First-principles data

Formula  Space group  System  Functional  Work function Φ (of the face with Ge) [eV]
Cu  Fm3̄m, No. 225  cleavage along a (111) plane doped with Ge at Cu sites, Ge at the cleaved surface after relaxation, Ge areal density 4.52 nm⁻², i.e. 1 per 4 in-plane primitive cells, uncharged cell, interlayer spacing 2.06 Å at the cut  r2SCAN meta-GGA  4.7